| Formula | Symmetry | Case | Method | Remark | Result |
|---|---|---|---|---|---|
| In2AlP2As | I-4m2 | -0.8% biaxial strain in the (001) plane | DFT (LDA) | - | energy relative to the unstrained cell 0.952 meV/atom; mean in-plane stress, positive in tension -0.801 GPa |
| SrCaY2Au4Zn4 | C2/m | +1.2% biaxial strain in the (001) plane | DFT-r2SCAN | - | energy relative to the unstrained cell 1.959 meV/atom; mean in-plane stress, positive in tension 1.194 GPa |
| Pt3CuAl2 | P3m1 | biaxial ε∥ = +2.4%, (0001) plane | EAM (force field) | doubtful: it relaxed to a cell whose proportions differ from the given one's by over 8% | energy relative to the unstrained cell 14.74 meV/atom; mean in-plane stress, positive in tension 6.463 GPa |
| SrAg2PbS4 | I-42m | uniaxial ε_[100] = +1.5%, ε⊥ = 0 | PET-MAD-S 1.6 (machine-learned potential) | - | energy relative to the unstrained cell 1.905 meV/atom; uniaxial stress, positive in tension 1.693 GPa |